Relaxed structures from a DFT study of Al(CH3)2 adsorbed on Al-terminated γ-TiAl(110) precovered with 8.8 Cl per nm²

They can include metastable forms and reference structures, such as a clean host or a free molecule. Learned potentials proposed many of the starting structures, and made any amorphous part.

A slab (Al49C2Cl12H6Ti36), relaxed in rev-vdW-DF2 with the first 48 atoms held:
105
Lattice="12.1905 0 0 -4.0635 11.2331 0 0 0 27.5" pbc="T T F"
Al 0 1.404 6
Al 4.064 1.404 6
Al 8.127 1.404 6
Al 0 4.212 6
Al 4.064 4.212 6
Al 8.127 4.212 6
Al 0 7.021 6
Al 4.064 7.021 6
Al 8.127 7.021 6
Al 0 9.829 6
Al 4.064 9.829 6
Al 8.127 9.829 6
Ti 2.032 0 7.404
Ti 6.095 0 7.404
Ti 10.159 0 7.404
Ti 2.032 2.808 7.404
Ti 6.095 2.808 7.404
Ti 10.159 2.808 7.404
Ti -2.032 5.617 7.404
Ti 2.032 5.617 7.404
Ti 6.095 5.617 7.404
Ti -2.032 8.425 7.404
Ti 2.032 8.425 7.404
Ti 6.095 8.425 7.404
Al 0 1.404 8.808
Al 4.064 1.404 8.808
Al 8.127 1.404 8.808
Al 0 4.212 8.808
Al 4.064 4.212 8.808
Al 8.127 4.212 8.808
Al 0 7.021 8.808
Al 4.064 7.021 8.808
Al 8.127 7.021 8.808
Al 0 9.829 8.808
Al 4.064 9.829 8.808
Al 8.127 9.829 8.808
Ti 2.032 0 10.212
Ti 6.095 0 10.212
Ti 10.159 0 10.212
Ti 2.032 2.808 10.212
Ti 6.095 2.808 10.212
Ti 10.159 2.808 10.212
Ti -2.032 5.617 10.212
Ti 2.032 5.617 10.212
Ti 6.095 5.617 10.212
Ti -2.032 8.425 10.212
Ti 2.032 8.425 10.212
Ti 6.095 8.425 10.212
Al -0.022 1.448 11.641
Al 8.138 1.402 11.596
Al 8.153 4.211 11.601
Al -0.017 7.038 11.645
Al 8.155 7.036 11.569
Al 4.063 9.769 11.576
Al -0.007 9.859 11.624
Al 8.114 9.853 11.555
Al 4.081 1.426 11.728
Al -0.015 4.216 11.678
Al 4.053 6.981 11.694
Al 4.076 4.217 11.757
Ti 6.18 8.383 12.902
Ti 6.038 11.193 12.903
Ti 1.914 0.035 12.981
Ti 6.263 5.649 13.042
Ti 10.117 5.668 13.016
Ti -2.117 8.524 12.967
Ti 2.002 8.457 12.956
Ti 2.15 11.204 13.029
Ti 1.989 2.824 13.062
Ti 6.245 2.812 13.091
Ti 10.104 2.806 13.078
Ti 1.929 5.623 13.069
Al 4.162 9.786 14.323
Al 8.01 9.826 14.347
Al 0.037 10.027 14.329
Al 8.257 7.088 14.441
Al 8.219 1.332 14.507
Al 8.221 4.222 14.55
Al 11.561 1.347 14.752
Al -0.659 4.213 14.807
Al -0.711 7.061 14.929
Cl 1.915 1.25 15.028
Al 5.18 4.172 14.963
Cl 1.784 7.224 15.003
Al 5.227 1.354 15.081
Cl 1.822 4.222 15.097
Al 5.641 6.996 15.396
Cl 4.393 8.659 16.407
Cl -0.594 8.95 16.352
Cl 7.625 10.992 16.46
Cl 7.522 7.406 16.725
Cl -0.692 5.552 16.766
Cl 8.25 0.844 16.859
Cl 8.172 4.25 16.948
Cl 4.667 5.289 16.865
Cl 4.629 1.331 17.152
H -0.888 2.606 17.588
Al 8.813 2.524 18.337
C 10.757 2.547 18.544
H 11.105 1.637 19.058
H -1.115 3.41 19.151
H 6.473 2.493 19.386
C 7.501 2.495 19.776
H 7.62 1.599 20.407
H 7.612 3.373 20.432

A slab (Al49C2Cl12H6Ti36), relaxed in rev-vdW-DF2 with the first 48 atoms held:
105
Lattice="12.1905 0 0 -4.0635 11.2331 0 0 0 27.5" pbc="T T F"
Al 0 1.404 6
Al 4.064 1.404 6
Al 8.127 1.404 6
Al 0 4.212 6
Al 4.064 4.212 6
Al 8.127 4.212 6
Al 0 7.021 6
Al 4.064 7.021 6
Al 8.127 7.021 6
Al 0 9.829 6
Al 4.064 9.829 6
Al 8.127 9.829 6
Ti 2.032 0 7.404
Ti 6.095 0 7.404
Ti 10.159 0 7.404
Ti 2.032 2.808 7.404
Ti 6.095 2.808 7.404
Ti 10.159 2.808 7.404
Ti -2.032 5.617 7.404
Ti 2.032 5.617 7.404
Ti 6.095 5.617 7.404
Ti -2.032 8.425 7.404
Ti 2.032 8.425 7.404
Ti 6.095 8.425 7.404
Al 0 1.404 8.808
Al 4.064 1.404 8.808
Al 8.127 1.404 8.808
Al 0 4.212 8.808
Al 4.064 4.212 8.808
Al 8.127 4.212 8.808
Al 0 7.021 8.808
Al 4.064 7.021 8.808
Al 8.127 7.021 8.808
Al 0 9.829 8.808
Al 4.064 9.829 8.808
Al 8.127 9.829 8.808
Ti 2.032 0 10.212
Ti 6.095 0 10.212
Ti 10.159 0 10.212
Ti 2.032 2.808 10.212
Ti 6.095 2.808 10.212
Ti 10.159 2.808 10.212
Ti -2.032 5.617 10.212
Ti 2.032 5.617 10.212
Ti 6.095 5.617 10.212
Ti -2.032 8.425 10.212
Ti 2.032 8.425 10.212
Ti 6.095 8.425 10.212
Al 4.018 9.823 11.544
Al 8.127 1.425 11.582
Al 4.065 4.172 11.628
Al 8.139 4.226 11.576
Al 0.037 6.975 11.648
Al 4.033 6.985 11.552
Al 8.163 7.109 11.601
Al -0.015 1.375 11.742
Al 4.059 1.428 11.68
Al -0.041 4.198 11.692
Al 0.025 9.832 11.668
Al 8.156 9.829 11.733
Ti 6.167 5.669 12.852
Ti 5.907 8.446 12.878
Ti 6.186 0.019 12.98
Ti 10.063 2.832 13.041
Ti 2.063 5.567 12.972
Ti 10.029 5.657 13.043
Ti 5.912 11.147 13.002
Ti 2.117 0.002 13.12
Ti 1.942 2.837 13.141
Ti 6.279 2.845 13.115
Ti -1.802 8.343 13.093
Ti 2.082 8.381 13.054
Al 4.394 4.241 14.315
Al 4.118 7.001 14.34
Al 7.873 7.117 14.287
Al 4.471 1.43 14.384
Al 8.099 4.341 14.462
Al 3.939 9.777 14.45
Al 8.168 1.378 14.592
Al 11.284 1.286 14.75
Al 0.914 9.943 14.908
Cl -2.07 9.725 15.001
Al -1.127 3.972 15.147
Cl 1.303 4.436 15.058
Cl -1.232 6.699 15.148
Al 1.179 7.24 15.197
Cl 2.32 1.497 15.253
Al 6.569 9.779 15.333
Al 6.465 2.742 16.105
Cl 4.287 5.586 16.241
Cl 7.762 8.062 16.408
H 8.984 1.056 16.723
Cl 4.704 9.413 16.715
Cl 11.618 0.241 16.765
C 7.926 1.364 16.785
Cl 7.722 4.618 16.76
Cl 0.623 10.451 16.991
H 7.352 0.49 17.12
H 4.055 2.643 17.256
Cl -1.116 3.896 17.289
Cl 1.355 7.008 17.309
C 5.114 2.632 17.55
H 7.981 2.085 17.622
H 5.284 1.718 18.137
H 5.279 3.504 18.203

A slab (Al49C2Cl12H6Ti36), relaxed in rev-vdW-DF2 with the first 48 atoms held:
105
Lattice="12.1905 0 0 -4.0635 11.2331 0 0 0 27.5" pbc="T T F"
Al 0 1.404 6
Al 4.064 1.404 6
Al 8.127 1.404 6
Al 0 4.212 6
Al 4.064 4.212 6
Al 8.127 4.212 6
Al 0 7.021 6
Al 4.064 7.021 6
Al 8.127 7.021 6
Al 0 9.829 6
Al 4.064 9.829 6
Al 8.127 9.829 6
Ti 2.032 0 7.404
Ti 6.095 0 7.404
Ti 10.159 0 7.404
Ti 2.032 2.808 7.404
Ti 6.095 2.808 7.404
Ti 10.159 2.808 7.404
Ti -2.032 5.617 7.404
Ti 2.032 5.617 7.404
Ti 6.095 5.617 7.404
Ti -2.032 8.425 7.404
Ti 2.032 8.425 7.404
Ti 6.095 8.425 7.404
Al 0 1.404 8.808
Al 4.064 1.404 8.808
Al 8.127 1.404 8.808
Al 0 4.212 8.808
Al 4.064 4.212 8.808
Al 8.127 4.212 8.808
Al 0 7.021 8.808
Al 4.064 7.021 8.808
Al 8.127 7.021 8.808
Al 0 9.829 8.808
Al 4.064 9.829 8.808
Al 8.127 9.829 8.808
Ti 2.032 0 10.212
Ti 6.095 0 10.212
Ti 10.159 0 10.212
Ti 2.032 2.808 10.212
Ti 6.095 2.808 10.212
Ti 10.159 2.808 10.212
Ti -2.032 5.617 10.212
Ti 2.032 5.617 10.212
Ti 6.095 5.617 10.212
Ti -2.032 8.425 10.212
Ti 2.032 8.425 10.212
Ti 6.095 8.425 10.212
Al 4.052 9.795 11.545
Al 8.115 1.433 11.553
Al 8.095 4.23 11.576
Al 4.077 6.988 11.582
Al 8.135 7.058 11.631
Al 0.002 1.421 11.731
Al 4.058 1.409 11.693
Al -0.026 4.236 11.708
Al 4.066 4.175 11.663
Al 0.023 6.996 11.703
Al 0.011 9.803 11.698
Al 8.167 9.858 11.717
Ti 6.219 0.001 12.924
Ti 6.089 8.412 12.923
Ti 5.944 11.227 12.884
Ti 6.158 2.796 13.022
Ti 10.03 2.864 13.023
Ti 2.17 5.619 13.039
Ti 6.087 5.626 13.005
Ti 10.013 5.613 12.982
Ti 2.119 8.354 13.018
Ti 2.119 0.019 13.133
Ti 1.99 2.862 13.065
Ti -1.988 8.39 13.065
Al 8.011 4.245 14.337
Al 4.092 9.821 14.387
Al 8.117 1.4 14.462
Al 4.21 7.026 14.457
Al 7.302 9.843 14.675
Al 0.738 9.895 14.723
Al 11.197 1.304 14.767
Al 4.838 1.412 14.784
Al 4.947 4.225 14.929
Al 7.345 7.037 14.862
Cl -1.436 6.713 15.024
Cl 2.376 1.567 15.11
Al -1.112 4 15.053
Cl 1.306 4.471 15.095
Cl -1.747 9.745 15.111
Al 1.234 7.282 15.204
Cl 4.284 8.585 16.394
Cl 7.708 11.172 16.595
Cl 4.892 0.026 16.687
Cl 8.364 1.297 16.887
Cl 7.872 7.212 16.945
Cl 4.34 4.219 16.997
Cl -1.365 4.145 17.305
Cl 1.091 7.064 17.32
H 7.253 4.508 17.899
Al 9.14 2.83 18.45
C 7.692 4.07 18.807
H 11.045 1.254 19.186
H 6.88 3.548 19.338
H 8.025 4.907 19.44
C 10.232 1.799 19.688
H 9.616 1.057 20.221
H 10.689 2.456 20.445

A slab (Al49C2Cl12H6Ti36), relaxed in rev-vdW-DF2 with the first 48 atoms held:
105
Lattice="12.1905 0 0 -4.0635 11.2331 0 0 0 27.5" pbc="T T F"
Al 0 1.404 6
Al 4.064 1.404 6
Al 8.127 1.404 6
Al 0 4.212 6
Al 4.064 4.212 6
Al 8.127 4.212 6
Al 0 7.021 6
Al 4.064 7.021 6
Al 8.127 7.021 6
Al 0 9.829 6
Al 4.064 9.829 6
Al 8.127 9.829 6
Ti 2.032 0 7.404
Ti 6.095 0 7.404
Ti 10.159 0 7.404
Ti 2.032 2.808 7.404
Ti 6.095 2.808 7.404
Ti 10.159 2.808 7.404
Ti -2.032 5.617 7.404
Ti 2.032 5.617 7.404
Ti 6.095 5.617 7.404
Ti -2.032 8.425 7.404
Ti 2.032 8.425 7.404
Ti 6.095 8.425 7.404
Al 0 1.404 8.808
Al 4.064 1.404 8.808
Al 8.127 1.404 8.808
Al 0 4.212 8.808
Al 4.064 4.212 8.808
Al 8.127 4.212 8.808
Al 0 7.021 8.808
Al 4.064 7.021 8.808
Al 8.127 7.021 8.808
Al 0 9.829 8.808
Al 4.064 9.829 8.808
Al 8.127 9.829 8.808
Ti 2.032 0 10.212
Ti 6.095 0 10.212
Ti 10.159 0 10.212
Ti 2.032 2.808 10.212
Ti 6.095 2.808 10.212
Ti 10.159 2.808 10.212
Ti -2.032 5.617 10.212
Ti 2.032 5.617 10.212
Ti 6.095 5.617 10.212
Ti -2.032 8.425 10.212
Ti 2.032 8.425 10.212
Ti 6.095 8.425 10.212
Al 8.121 1.419 11.558
Al 4.066 4.174 11.612
Al 8.105 4.224 11.586
Al 4.099 6.998 11.598
Al 8.113 7.049 11.636
Al 4.082 9.807 11.56
Al -0.002 1.428 11.671
Al 4.042 1.381 11.684
Al -0.041 4.256 11.686
Al 0.043 7.014 11.718
Al 0 9.802 11.699
Al 8.137 9.853 11.679
Ti 10.049 0.044 12.932
Ti 2.15 11.18 12.927
Ti 2.014 0.015 13.046
Ti 6.149 2.764 12.979
Ti 1.915 2.904 13.037
Ti 2.213 5.638 13.05
Ti 10.002 5.614 13.005
Ti -2.018 8.379 13.033
Ti 6.056 8.45 12.976
Ti 10.082 2.833 13.056
Ti 6.091 5.576 13.073
Ti 2.199 8.387 13.108
Al 4.245 4.08 14.33
Al 8.05 4.209 14.334
Al 7.987 1.394 14.414
Al 4.228 9.848 14.428
Al 7.736 7.08 14.528
Al 4.633 1.308 14.617
Al 4.259 6.987 14.599
Al 7.526 9.892 14.656
Cl 2.207 1.516 15.011
Cl 1.197 4.474 15.032
Cl -1.305 6.822 14.992
Cl -2.264 9.765 15.022
Al -1.188 4.011 15.187
Al 1.117 7.248 15.155
Al 10.559 1.318 15.266
Al 1.638 9.935 15.274
Al 5.914 5.374 16.121
Cl 4.034 3.858 16.622
Cl 4.571 0.124 16.699
Cl 8.695 1.623 16.669
Cl 8.062 7.491 16.682
Cl 3.471 9.863 16.711
Cl 7.521 11.115 16.73
C 4.742 6.921 16.833
H 3.655 7.129 16.82
H 5.284 7.861 16.98
Cl -1.256 4.289 17.312
H 8.174 4.588 17.298
Cl 1.12 7.096 17.304
C 7.09 4.537 17.464
H 6.802 3.49 17.628
H 4.795 6.367 17.793
H 6.898 5.095 18.399

A slab (Al49C2Cl12H6Ti36), relaxed in rev-vdW-DF2 with the first 48 atoms held:
105
Lattice="12.1905 0 0 -4.0635 11.2331 0 0 0 27.5" pbc="T T F"
Al 0 1.404 6
Al 4.064 1.404 6
Al 8.127 1.404 6
Al 0 4.212 6
Al 4.064 4.212 6
Al 8.127 4.212 6
Al 0 7.021 6
Al 4.064 7.021 6
Al 8.127 7.021 6
Al 0 9.829 6
Al 4.064 9.829 6
Al 8.127 9.829 6
Ti 2.032 0 7.404
Ti 6.095 0 7.404
Ti 10.159 0 7.404
Ti 2.032 2.808 7.404
Ti 6.095 2.808 7.404
Ti 10.159 2.808 7.404
Ti -2.032 5.617 7.404
Ti 2.032 5.617 7.404
Ti 6.095 5.617 7.404
Ti -2.032 8.425 7.404
Ti 2.032 8.425 7.404
Ti 6.095 8.425 7.404
Al 0 1.404 8.808
Al 4.064 1.404 8.808
Al 8.127 1.404 8.808
Al 0 4.212 8.808
Al 4.064 4.212 8.808
Al 8.127 4.212 8.808
Al 0 7.021 8.808
Al 4.064 7.021 8.808
Al 8.127 7.021 8.808
Al 0 9.829 8.808
Al 4.064 9.829 8.808
Al 8.127 9.829 8.808
Ti 2.032 0 10.212
Ti 6.095 0 10.212
Ti 10.159 0 10.212
Ti 2.032 2.808 10.212
Ti 6.095 2.808 10.212
Ti 10.159 2.808 10.212
Ti -2.032 5.617 10.212
Ti 2.032 5.617 10.212
Ti 6.095 5.617 10.212
Ti -2.032 8.425 10.212
Ti 2.032 8.425 10.212
Ti 6.095 8.425 10.212
Al 0.009 1.421 11.648
Al 8.133 1.414 11.555
Al 8.114 4.231 11.569
Al 4.095 7.001 11.579
Al 8.138 7.044 11.623
Al 4.075 9.803 11.562
Al 4.039 1.392 11.709
Al 4.057 4.168 11.651
Al -0.011 4.256 11.698
Al 0.018 7.011 11.724
Al -0.006 9.804 11.729
Al 8.179 9.855 11.702
Ti 6.132 2.803 12.948
Ti 10.092 2.87 12.948
Ti 6.136 8.426 12.923
Ti 2.148 11.228 12.908
Ti 5.979 11.222 12.932
Ti 2.183 5.632 13.024
Ti 6.099 5.601 12.985
Ti 2.136 8.358 13.017
Ti 1.953 2.831 13.11
Ti 9.992 5.619 13.056
Ti -2.051 8.372 13.143
Ti 2.053 0.052 13.238
Al -0.373 1.362 14.287
Al 8.123 1.382 14.39
Al 8.037 4.183 14.423
Al 4.109 9.835 14.414
Al 4.255 7.012 14.451
Al 7.64 7.011 14.621
Al 7.476 9.866 14.686
Al 4.927 1.407 14.811
Al 0.835 9.892 14.772
Al 5.013 4.236 14.946
Cl 1.491 4.477 15.047
Al -1.034 3.877 15.105
Cl -1.315 6.704 15.082
Cl 2.591 1.601 15.214
Al 1.206 7.247 15.187
Cl -1.66 9.756 15.166
Cl 7.963 2.678 16.364
Cl 4.348 8.515 16.368
Cl 1.013 11.221 16.721
Cl 7.828 6.674 16.924
Cl 4.489 4.29 17.027
Cl 7.609 10.239 16.974
Cl -1.022 3.966 17.232
Cl 1.239 7.058 17.309
H -1.497 8.406 17.816
Al 8.177 8.451 18.409
C -2.097 8.585 18.721
H -1.826 9.581 19.107
H 5.734 8.275 19.179
H -1.774 7.843 19.468
C 6.709 8.344 19.683
H 6.816 7.457 20.327
H 6.687 9.227 20.34

A slab (Al48Cl12Ti36), relaxed in rev-vdW-DF2 with the first 48 atoms held:
96
Lattice="12.1905 0 0 -4.0635 11.2331 0 0 0 27.5" pbc="T T F"
Al 0 1.404 6
Al 4.064 1.404 6
Al 8.127 1.404 6
Al 0 4.212 6
Al 4.064 4.212 6
Al 8.127 4.212 6
Al 0 7.021 6
Al 4.064 7.021 6
Al 8.127 7.021 6
Al 0 9.829 6
Al 4.064 9.829 6
Al 8.127 9.829 6
Ti 2.032 0 7.404
Ti 6.095 0 7.404
Ti 10.159 0 7.404
Ti 2.032 2.808 7.404
Ti 6.095 2.808 7.404
Ti 10.159 2.808 7.404
Ti -2.032 5.617 7.404
Ti 2.032 5.617 7.404
Ti 6.095 5.617 7.404
Ti -2.032 8.425 7.404
Ti 2.032 8.425 7.404
Ti 6.095 8.425 7.404
Al 0 1.404 8.808
Al 4.064 1.404 8.808
Al 8.127 1.404 8.808
Al 0 4.212 8.808
Al 4.064 4.212 8.808
Al 8.127 4.212 8.808
Al 0 7.021 8.808
Al 4.064 7.021 8.808
Al 8.127 7.021 8.808
Al 0 9.829 8.808
Al 4.064 9.829 8.808
Al 8.127 9.829 8.808
Ti 2.032 0 10.212
Ti 6.095 0 10.212
Ti 10.159 0 10.212
Ti 2.032 2.808 10.212
Ti 6.095 2.808 10.212
Ti 10.159 2.808 10.212
Ti -2.032 5.617 10.212
Ti 2.032 5.617 10.212
Ti 6.095 5.617 10.212
Ti -2.032 8.425 10.212
Ti 2.032 8.425 10.212
Ti 6.095 8.425 10.212
Al -0.022 1.434 11.634
Al 8.145 1.399 11.597
Al 8.15 4.222 11.595
Al 8.139 7.021 11.575
Al -0.005 7.053 11.637
Al 4.072 9.777 11.587
Al 0 9.871 11.639
Al 8.106 9.851 11.553
Al 4.074 1.43 11.74
Al -0.01 4.218 11.665
Al 4.045 6.966 11.699
Al 4.053 4.202 11.763
Ti 6.15 8.365 12.921
Ti 1.905 0.038 12.99
Ti 6.241 5.596 13.041
Ti -2.044 5.695 12.999
Ti 2.024 8.445 12.964
Ti -2.119 8.526 12.952
Ti 2.141 11.228 13.015
Ti 6.077 11.199 12.966
Ti 1.955 2.813 13.077
Ti 6.267 2.836 13.05
Ti 10.131 2.803 13.057
Ti 1.909 5.616 13.077
Al 4.163 9.796 14.333
Al 8.015 9.834 14.258
Al 8.256 7.081 14.42
Al 0.046 10.071 14.355
Al 8.281 1.363 14.467
Al 8.361 4.252 14.489
Al -0.627 4.209 14.762
Al 11.383 1.344 14.934
Al -0.714 7.029 14.929
Cl 2.024 1.215 15.027
Cl 1.783 7.241 15.028
Cl 1.806 4.214 15.105
Al 5.681 1.039 15.328
Al 5.71 7.578 15.436
Al 5.785 4.044 15.482
Cl -0.622 8.943 16.345
Cl 4.66 5.774 16.498
Cl 4.384 9.035 16.594
Cl 7.615 7.649 16.747
Cl 7.515 0.924 16.751
Cl 4.591 2.487 16.776
Cl 7.705 4.238 16.789
Cl -0.769 5.493 16.759
Cl 11.43 1.178 17.082
